First-principles data

| crystal | case | method | remark | energy of the broken-symmetry singlet relative to the triplet [kJ/mol] |
|---|---|---|---|---|
| gaseous [V(CF3)4]2 | - | ωB97M-V//PBE0-D3(BJ) | a ground state's spin is unsure | 0.1 |
| gaseous Ni(nacnac)2 | nacnac: N,N'-dimethyl-2,4-pentanediiminato | ωB97M(2)//PBE0-D3(BJ) | - | 5.7 |